{"compound": "Q³ α-cristobalite SiO2(101) surface (4.9 SiOH nm⁻²)", "system": "band of the symmetric Hf-Cl stretch of Cl bonded to Hf (mixed with the skeletal bend at Hf bonded to three Cl and three O; one mode per cell) at the reacting site after the step Ta-O-H* + HfCl4 → Ta-O-HfCl3* + HCl (earlier: TaCl5 binds at O-H and loses Cl as HCl, then H2O replaces the grafted group's Cl with OH, releasing HCl (four times)), 1.6 nm² surface cell", "method": "GGA-PBEsol", "remark": "the product may have lower forms", "mean length of the bonds involved in the stretch [Å]": 2.383}